DFT results

## BaCd in Pm-3m, #221
PBEsol with the coupling to phonons results
γ: 4.59 mJ/(mol K²)

## CuIn2 in Fm-3m
PBEsol with the coupling to phonons results
γ: 3.06 mJ/(mol K²)

## Nb5W in P-3m1, #164
PBEsol with the coupling to phonons results
γ: 30.65 mJ/(mol K²)

## ZrBeGe in P63/mmc, #194
PBEsol with the coupling to phonons results
γ: 0.98 mJ/(mol K²)

## Mg2TlGa in Fm-3m, #225
PBEsol with the coupling to phonons results
γ: 6.25 mJ/(mol K²)

## SrAu4Tl in F-43m, #216
PBEsol with the coupling to phonons results
γ: 20.92 mJ/(mol K²)

## Hf2BTe in P63/mmc, #194
PBEsol with the coupling to phonons results
γ: 7.27 mJ/(mol K²)

## BaPtGe3 in I4mm
PBEsol with the coupling to phonons results
γ: 4.76 mJ/(mol K²)